Simulation summary

At the PET-OMat-S (machine-learned potential) level, a gold substitutional on platinum in BaPtCu (P-6m2, hexagonal) (1 in 8) shows a ΔE_sub of 0.05 eV.
According to r2SCAN+D3(BJ), neutral interstitial lithium in NbSn2S6 (R-3, rhombohedral) (36-atom cell) has a maximum host-atom displacement of 0.280 Å.
At the DFT-PBEsol level, SrGaAlS4 (P4/nbm, tetragonal) shows a bulk elastic modulus of 39 GPa.
According to r2SCAN+D3(BJ)-ATM, La3BiSe2 (10-10) (P-3m1, trigonal) (11.4 Å film) has a mean density of states in a window of roughly ±0.2 eV centred on EF of 0.581 states/eV per atom.
At the PBEsol+DMFT level, Fe10Si (100) (C2/m, monoclinic) (5.0 Å film) shows a long-time d-shell moment in the paramagnet (maximum over sites) of 2.706 Bohr magnetons and a largest equal-time local magnetic moment of any d shell of 2.867 Bohr magnetons.
At the DFT-r2SCAN level, Sc2Se3 (010) (P2_1/m, monoclinic) (5.7 Å film) shows a surface energy σ of 0.83 J m-2.
According to r2SCAN+D3(BJ)-ATM, delafossite ScCuO2 (11-20) (R-3m, rhombohedral) (9.6 Å film) has a surface energy σ of 1.35 J m-2.
At the SOGGA level, BaYF5 (P4/mmm, tetragonal) shows a calculated largest spacing between adjacent energy levels near the Fermi level of 6.513 eV and a calculated E_gap (HOMO-LUMO) of 6.513 eV.
According to N12, Ti substituting for Ga in Ga2S2Te (I41md) (1 in 12) has a total spin magnetic moment of the cell of 1.001 Bohr magnetons and a highest spin moment of any atom of 0.749 Bohr magnetons.
At the DFT (LDA) level, a tantalum substitutional on strontium in SrWO4 (C2/c, monoclinic) (1 in 4) (remark: doubtful: the moment doesn't fit the electron count, so bands are partly filled on this k-mesh) shows a total spin magnetic moment of the cell of 0.778 Bohr magnetons and a highest spin moment of any atom of 0.080 Bohr magnetons.
At the DFT-PBEsol level, neutral antisite manganese on the gallium sublattice in MnPd3Ga2 (P4/mmm, tetragonal) (24-atom cell) shows a mean density of states in a window of roughly ±0.4 eV centred on EF of 0.476 states/eV per atom, a spin polarization ratio near the Fermi energy of -21.09 %, a total spin magnetic moment of the cell of 21.13 Bohr magnetons and a highest spin moment of any atom of 3.933 Bohr magnetons.
According to HSE12s, FeCoPt4Ni2 (100) (I4/mmm, tetragonal) (7.6 Å film) (remark: doubtful: the cells may be in different spin or electronic states, so their differences needn't come from the stated change) has a net spin moment of 1.24 μB/atom.
According to DFT-PBEsol, a tellurium substitutional on sulfur (next to 3 Nb) in a sheet of NiNb2S4Se2 (1 in 12) (remark: doubtful) has a work function φ of 5.27 eV.
At the DFT-HSE06 level, a (001) thin film of Au4Ag3In2 (about 8 Å thick (on the ordered crystal's own axes)) (remark: doubtful) shows a mean density of states in a window of roughly ±0.2 eV centred on EF of 0.346 states/eV per atom.
According to PET-OMat-S (machine-learned potential), Ta3Cr2Mn (Cmmm, orthorhombic) has a bulk elastic modulus of 221 GPa.
According to N12, Ge substituting for Sb (site 1 of 2) in Sr8Sb5Te (I-4) (1 in 10) has a mean density of states in a window of roughly ±0.4 eV centred on EF of 0.512 states/eV per atom.